Calculated properties

TiHfSe2Te2, 2D sheet, -1.2% in-plane uniaxial strain perpendicular to the shortest lattice vector by GGA-PBEsol => density of states within about 0.2 eV of the Fermi level 0.269 states/eV per atom
rock-salt yttrium nitride in No. 225 by LAK => calculated band gap 0.8 eV [measured: band gap = 1.5 eV]
WMo3S8 in Cmcm by PET-OMat-S+D3(BJ) (machine-learned potential) => volume 18 Å³/atom
Ti3Si3N8 in No. 174 by GGA-PBE => density 3.255 g/cm³, mean distance to the nearest neighbour 1.803 Å, lattice constant a 8.093 Å, lattice constant c 3.058 Å, mean distance from the Ti site to its 4 nearest neighbours 1.910 Å
ilmenite-type magnesium titanate by GGA-PBE (remark: doubtful) => electron effective mass 3.73 m_e
γ-Nb4N3, (001) in-plane biaxial strain of -3.6% by GGA-PBEsol => volume 11 Å³/atom
Cr2CuAgO4 in No. 12, +2.25% [100]/[010] shear strain by PBE+rVV10L+U => largest spin moment on one atom 2.918 μB
δ3-molybdenum mononitride, (0001) in-plane biaxial strain of +1% by LDA (remark: doubtful: the average over energy may be far from the value at the Fermi level itself, and can even change the other way) => density of states within about 0.4 eV of the Fermi level 0.395 states/eV per atom
AlZnPdSc in No. 216 by MACE-MPA-0 (machine-learned potential) => formation energy -0.7 eV/atom
SnBi2SrO6 in No. 155 by MACE-MPA-0 (machine-learned potential) => formation energy -1.6 eV/atom
HgCdS2 in No. 156, P3m1-ordered, unlike-pair fraction 50% by PET-MAD-S 1.6+D3(BJ) (machine-learned potential) => energy relative to the P3m1 order with 33% unlike pairs 0.598 meV/atom
CuAu-ordered Ga2AsSb, (001) in-plane biaxial strain of -1.2% by r²SCAN (remark: without LO-TO splitting) => highest zone-center phonon 249 cm-1
Mo4S5Se3 in No. 6, Pm-ordered, unlike-pair fraction 35% by rVV10 (remark: doubtful: it includes the strain energy of another functional's geometry) => energy relative to the Pm order with 50% unlike pairs 6.259 meV/atom
SnSi2O6 in No. 21, at p = 3 GPa by HSE06@PBE => calculated smallest direct gap 5.230 eV
TaScSrBaO6 in No. 129 by MACE-MPA-0 (machine-learned potential) => formation energy -3.3 eV/atom
Ti10Ge5Si in Amm2 by PET-OMAD-S (machine-learned potential) (remark: without LO-TO splitting) => highest zone-center phonon 399 cm-1